Computed values

| formula | case | functional | shortest C_ads–Y_surf bond distance [Å] | largest change in Pt-C bond length on adsorption [Å] |
|---|---|---|---|---|
| Pt(MeCp)Me3 adsorbed on hydroxylated bixbyite Y2O3(111), with 3.1 bridging OH per nm² | adsorbed as the whole molecule, 0.52 per square nanometre | r2SCAN+rVV10 | 3.14 | 0.030 |